DFT results

compound, space group, system, theory, remark, result
Cd-substituted wurtzite ZnS (50% cation-site substitution), -, "cell and ions relaxed to zero stress, single Zn₂₄Cd₂₄S₄₈ SQS cell", r²SCAN+rVV10, -, mass per unit volume 4.561 g/cc; effective polar phonon frequency normal to the c axis 253 cm-1; effective polar-mode frequency along the c-axis 249 cm-1
solid Pr(C5H4SiMe3)3 (C5H4SiMe3 has SMILES C[Si](C)(C)c1cc[cH-]c1), -, "crystal type: molecular, space group: Pbca, formula units per cell: 8", rev-vdW-DF2, -, "volumetric mass density 1.399 g/cc; smallest of the lattice parameters a, b and c 8.282 Å; intermediate lattice parameter 21.843 Å; largest unit cell dimension 29.022 Å"
cubic Al1 Ni1, #221, "W randomly substituted for Al, 6.1 defects per 100 lattice sites, i.e. 12% of the Al sublattice", DFT (PBEsol), -, mass per unit volume 7.29 g/cc; relative volume difference from the pristine crystal with the same number of sites (uncertain by 0.5 percentage points or more) 2.4 %
solid Gd(hmds)(C10H9)2 (C10H9 has SMILES Cc1cc2cccc[c-]2c1), -, "molecular crystal, space group P21/c, 4 formula units per primitive cell", rev-vdW-DF2, -, volumetric mass density 1.526 g/cc; unique-axis cell parameter 15.322 Å
orthorhombic Al1 Y1, #63, "Al randomly substituted for Y, 6.2 defects per 100 lattice sites, i.e. 12% of the Y sublattice", DFT (PBEsol), "even the perfect host changes shape in PBEsol, so it may not keep this structure; the lattice partly rebuilt itself on relaxing; a cell changed shape, which a film might not allow", mass per unit volume 3.94 g/cc; relative volume difference from the pristine crystal with the same number of sites (uncertain by 0.5 percentage points or more) -7.7 %
monoclinic P21/c HfO₂ co-doped with Sc (6.25%) and P (6.25%) on the cation sublattice, -, "cell and ions relaxed to zero stress, single Hf₂₈Sc₂P₂O₆₄ SQS cell", r²SCAN+rVV10, -, mass per unit volume 9.273 g/cc; effective frequency of the polar phonons 347 cm-1
solid Cr(C10H14O)(CO)3 (C10H14O has SMILES CCOCCc1ccccc1), -, "molecular solid, P21/c, 4 f.u. per primitive cell", rev-vdW-DF2, -, volumetric mass density 1.538 g/cc; unique-axis cell parameter 17.888 Å; lowest non-acoustic phonon frequency at the Gamma point 21 cm-1
orthorhombic Si2 Zr1, #63, "Zr randomly substituted for Si, 11.8 defects per 100 lattice sites, i.e. 18% of the Si sublattice", DFT (PBEsol), "the lattice partly rebuilt itself on relaxing; a cell changed shape, which a film might not allow", mass per unit volume 5.37 g/cc; relative volume difference from the pristine crystal with the same number of sites (uncertain by 0.5 percentage points or more) 7.2 %